SrRb2Br2Cl2 (I212121), spin polarization neglected
functional: r2SCAN+rVV10
ΔH_f: -2.35 eV per atom